According to r2SCAN+U, Mn2Ta2O7 in C2/m, monoclinic has an average on-site force constant of Mn of 125 N/m, an average on-site force constant of Ta of 712 N/m and an average on-site force constant of O of 236 N/m.
At the r²SCAN level, Na2GeTeO6 in P-31c, trigonal shows an average on-site force constant of Na of 62 N/m, an average on-site force constant of Ge of 448 N/m, an average on-site force constant of Te of 750 N/m and an average on-site force constant of O of 251 N/m.
At the r²SCAN level, RbKTl2O2 in Cm, monoclinic shows an average on-site force constant of Rb of 43 N/m, an average on-site force constant of K of 36 N/m, an average on-site force constant of Tl of 96 N/m and an average on-site force constant of O of 78 N/m.
According to r2SCAN+rVV10, CdZn3Se4 in Amm2 has an average on-site force constant of Cd of 110 N/m, an average on-site force constant of Zn of 94 N/m and an average on-site force constant of Se of 137 N/m.